Calculated properties

PBEsol on HSE06 geometries gives boron substituting for gallium paired with magnesium substituting for gallium in wurtzite GaN (charge 0, spin 1/2, about C1 symmetry, nucleus: Ga with 4 N at 1.88 to 1.95 Å, 1.94 Å from the atom with the most spin) a ⁶⁹Ga nuclear quadrupole coupling eQV_zz/h of -17.7 MHz and a Voronoi spin population of the atom of -0.001 electrons.